First-principles data

Task: estimate the vdW-DF3-opt1 result for copper substituting for zinc in BaZnPb (P6$_3$/mmc, no. 194) (1/8 substitution).
Answer: substitution energy E$_{sub}$ 0.5 eV

Q: What does optB88-vdW give for As substituting for Ge (next to 2 Ge and 2 Si) in Sn2Ge3Si7 (Cm) (1 in 9) (remark: doubtful: it includes the strain energy of another functional's geometry)?
A: The substitution energy E$_{sub}$ is 0.5 eV.

Q: What does r2SCAN give for indium substituting for nickel in BaNi$_2$As$_2$O$_8$ (R$\bar{3}$, no. 148) (1/8 substitution)?
A: The substitution energy E$_{sub}$ is 0.9 eV.

Q: What does vdW-DF2 give for palladium substituting for copper in stannite-type Cu$_2$ZnGeSe$_4$ (1/8 substitution) (remark: doubtful: it includes the strain energy of another functional's geometry)?
A: The substitution energy E$_{sub}$ is 0.6 eV.